Computed values

Ni₄MoV (#12), (1 0 0) surface, 8.4 Å film | DFT (PBE) | nearest-neighbor distance averaged over all atoms 2.502 Å | z_max − z_min of the slab's atomic positions 6.240 Å | closest atom–atom distance 2.492 Å
Li₃PS₄ (#121), (1 0 0) surface, 14.0 Å film | DFT (LDA) | ionization potential 5.67 eV
MoSnHfS₆, nanosheet | AM05 | ionization potential 5.66 eV
CuCo₃ (#221), (1 1 1) surface, 8.2 Å film | DFT (PBEsol) (remark: doubtful) | mean density of states in a window of roughly ±0.2 eV centred on EF 1.007 states/eV per atom | spin polarization around the Fermi energy -62.00 %
BiPt₂Lu₂Sb (#160) | DFT (PBEsol) (remark: doubtful) | mean density of states in a window of roughly ±0.2 eV centred on EF 0.032 states/eV per atom
InScSiGeO₇ (#1) | DFT (PBE) | electron effective mass m* 0.43 m_e
AgNi (#187) | DFT (PBEsol) | volume per atom 13.6 A^3/atom
Nb₃Cl₈ (#164), nanosheet, 1 layer | DFT (LDA) | mean density of states in a window of roughly ±0.2 eV centred on EF 0.478 states/eV per atom
PdNi, (110) film, about 9 Å thick ({100} on the underlying cubic axes), with Ru for the outermost Pd | DFT (PBEsol) | mean density of states in a window of roughly ±0.2 eV centred on EF 1.410 states/eV per atom | spin polarization around the Fermi energy -27.01 % | largest on-site spin moment 1.578 Bohr magnetons
smithsonite (ZnCO₃), neutral Cᵢ defect, 40-atom cell, from the pure elements | LAK (remark: doubtful: it includes the strain energy of another functional's geometry) | formation energy E_f 5.33 eV
alpha-InCuSe₂, Si_{In} defect, 1 in 8 | SevenNet-0 (machine-learned potential) | substitution energy 0.91 eV
Mo₃PtSe₈ (#25) | DFT (PBE) | mean density of states in a window of roughly ±0.4 eV centred on EF 0.360 states/eV per atom
AgCaP (#189), (101̄0) surface, 12.0 Å film | DFT (PBEsol) | surface energy σ 1.11 J m-2
CdO (#136), (0 0 1) surface, 7.2 Å film | DFT (r2SCAN) | CBM depth below vacuum 5.03 eV
ordered PbHf₀.₅Ti₀.₅O₃ (#87) | DFT (LDA) (remark: doubtful: it includes the strain energy of another functional's geometry) | heat of formation -2.69 eV per atom
ordered Cs₀.₅Rb₀.₅Sb₂S₄ (#1) | PET-MAD-S 1.6+D3(BJ) (machine-learned potential) (remark: doubtful: it relaxed to a cell whose proportions differ from the given one's by over 8%) | volume per atom 27.5 A^3/atom